Calculated properties

Calculations on an O atom (bonded to 1 In, 1 Ga and 1 Zn at 1.88 to 2.07 Å) in reduced-density amorphous InGaZnO<sub>4</sub> (ρ = 4.75 g cm⁻³) (defect-free, quenched sample 8) with LAK on r2SCAN geometries (remark: such values missed their lab check; a learned potential made the glass) yield a C_Q(¹⁷O) of 4.99 MHz.